First-principles data

| crystal | symmetry | case | functional | remark | E<sub>form</sub> [eV] |
|---|---|---|---|---|---|
| Fe-Pt-Pd-Ni compound FePtPdNi<sub>5</sub> | P4/mmm, #123 | neutral Fe antisite on the Pt site (Fe<sub>Pt</sub>), pure-element reservoirs, 32-atom supercell | DFT-r2SCAN | - | -0.2 |
| lanthanum iridium gallium silicide La<sub>2</sub>Ir<sub>4</sub>GaSi<sub>3</sub> | P-4m2, #115 | neutral Ga antisite on the Si site (Ga<sub>Si</sub>) (5-fold site), pure-element reservoirs, 30-atom supercell | DFT-HSE06 | doubtful: it includes the strain energy of another functional's geometry | 0.8 |
| hafnium zirconium tantalum selenide HfZr<sub>2</sub>TaSe<sub>8</sub> | C2/m, #12 | neutral Se vacancy (V<sub>Se</sub>) (site 1 of 4), pure-element reservoirs, 24-atom supercell | rVV10 | - | 3.6 |
| full-Heusler TiMn<sub>2</sub>Al | - | neutral Ti antisite on the Al site (Ti<sub>Al</sub>), pure-element reservoirs, 32-atom supercell | N12 | doubtful: it includes the strain energy of another functional's geometry | 0.5 |